Simulation summary

Task: estimate the r2SCAN+rVV10 result for Bi14Fe12O39 (C2).
Answer: volume 14.3 Å³/atom

Q: What does r2SCAN give for Cu3Au-type TiZn3?
A: The magnetic moment is 0.00 μB/atom.

Task: estimate the r2SCAN result for HfLaO5Sc (P2_12_12_1).
Answer: formation energy -3.81 eV/atom

Task: estimate the r2SCAN result for Rh3Te8 (R-3).
Answer: bulk modulus 66 GPa